We ran the study of doping limits (r²SCAN, against HSE06's band edges) on ZnCdLi2P2 (R3m) and found that its n-type doping limit below the conduction-band bottom is 0.86 eV, its p-type doping limit above the valence-band top is -0.16 eV and its lower doping limit is -0.16 eV.
We ran the study of doping limits (r²SCAN, against HSE06's band edges) on CdAg2SiSe4 (Pmn21) and found that its n-type doping limit below the conduction-band bottom is 0.48 eV and its p-type doping limit above the valence-band top is 0.14 eV.
We ran the study of doping limits (r²SCAN, against HSE06's band edges) on orthorhombic zinc tin nitride (Pna21) and found that its n-type doping limit below the conduction-band bottom is -0.97 eV and its p-type doping limit above the valence-band top is 0.90 eV.
When Ge3As2Se6 (R-3m) is calculated with the study of doping limits (r²SCAN+rVV10, against HSE06's band edges), the n-type doping limit below the conduction-band bottom is 1.12 eV and the p-type doping limit above the valence-band top is -0.08 eV.
When Ga2Cu2Te3Se (C2) is calculated with the study of doping limits (r²SCAN+rVV10, against HSE06's band edges), the n-type doping limit below the conduction-band bottom is 0.693 eV and the p-type doping limit above the valence-band top is -0.35 eV.
When ZnYRbTe3 (Cmcm) is calculated with the study of doping limits (r²SCAN, against HSE06's band edges), the n-type doping limit below the conduction-band bottom is 0.38 eV.
When CdIn2GeN4 (I-42m) is calculated with the study of doping limits (r²SCAN, against HSE06's band edges), the n-type doping limit below the conduction-band bottom is -1.82 eV, the p-type doping limit above the valence-band top is 2.04 eV and the higher doping limit is 2.04 eV.
When chalcopyrite BeSiAs2 is calculated with the study of doping limits (r²SCAN, against HSE06's band edges), the n-type doping limit below the conduction-band bottom is 0.17 eV and the p-type doping limit above the valence-band top is -0.37 eV.
When Sc2GeTe4 (C2/m) is calculated with the study of doping limits (r²SCAN, against HSE06's band edges), the n-type doping limit below the conduction-band bottom is 0.68 eV and the p-type doping limit above the valence-band top is 0.40 eV.
When ZnCd2Te3 (Cc) is calculated with the study of doping limits (r²SCAN+rVV10, against HSE06's band edges), the n-type doping limit below the conduction-band bottom is -0.04 eV and the p-type doping limit above the valence-band top is -0.37 eV.
When Ga4ZnP4S (R3m) is calculated with the study of doping limits (r²SCAN, against HSE06's band edges), the n-type doping limit below the conduction-band bottom is 0.848 eV and the p-type doping limit above the valence-band top is 0.07 eV.
We ran the study of doping limits (r²SCAN, against HSE06's band edges) on Ti3Sn7O20 (Cmmm) and found that its n-type doping limit below the conduction-band bottom is -0.34 eV and its p-type doping limit above the valence-band top is 0.95 eV.
We ran the study of doping limits (r²SCAN+rVV10, against HSE06's band edges) on Sr3Sb4 (Fdd2) and found that its n-type doping limit below the conduction-band bottom is -0.71 eV, its p-type doping limit above the valence-band top is -0.27 eV and its higher doping limit is -0.27 eV.
We ran the study of doping limits (r²SCAN+rVV10, against HSE06's band edges) on tetraindium triselenide (Pnnm) and found that its n-type doping limit below the conduction-band bottom is -0.21 eV and its p-type doping limit above the valence-band top is 0.26 eV.
When dilead trioxide (P21/c) is calculated with the study of doping limits (r²SCAN+rVV10, against HSE06's band edges), the n-type doping limit below the conduction-band bottom is 0.19 eV and the p-type doping limit above the valence-band top is 0.28 eV.
We ran the study of doping limits (r²SCAN, against HSE06's band edges) on Bi2Ba2O5 (P21/c) and found that its n-type doping limit below the conduction-band bottom is 0.25 eV and its p-type doping limit above the valence-band top is 0.85 eV.